Simulation summary

| compound | symmetry | system | theory | remark | result |
|---|---|---|---|---|---|
| TlScF6 | No. 148 | - | HSE | - | theoretical Eg 6.10 eV |
| ordered In0.5Ga0.25Al0.25Sb | No. 6 | - | HSE | - | theoretical direct band gap 0.453 eV; harmonic mean of the directional hole effective masses 0.092 m0 |
| Pd2PtCu | No. 123 | constrained to the Pd2PtAu lattice | SevenNet-0 (machine-learned potential) | - | lowest ω_opt(Γ) (< 0 if imaginary) 49.77 cm⁻¹ |
| trigonal lithium hexafluorozirconate | - | - | QSGW | - | theoretical Eg 13.13 eV |
| Pt2CuGa | No. 47 | - | GGA-PBEsol | - | lowest ω_opt(Γ) (< 0 if imaginary) 75.14 cm⁻¹ |
| Li2CrOF5 | No. 8 | constrained to the Li2MoOF5 lattice | GGA-PBEsol | - | lowest ω_opt(Γ) (< 0 if imaginary) 126.8 cm⁻¹ |
| Cd2HgS2Te | No. 44 | (010)-plane biaxial strain: +3% | PET-OMat-S (machine-learned potential) | - | lowest ω_opt(Γ) (< 0 if imaginary) 27.59 cm⁻¹ |
| CsNa2SbS4 | No. 121 | - | r²SCAN+SOC | - | enthalpy of formation -1.02 eV/atom |
| KC2O2 | No. 12 | - | TASK | doubtful | harmonic mean of the directional hole effective masses 6.478 m0 |
| GdTeSe2O | No. 129 | - | HSE | - | enthalpy of formation -1.56 eV/atom |
| NiSn3Pb | No. 20 | - | GGA-PBEsol | - | atomic volume 24.2 Å³/atom |
| SrBeSbH | P3m1 | on the lattice of CaBeSbH | r²SCAN | - | theoretical Eg 1.68 eV |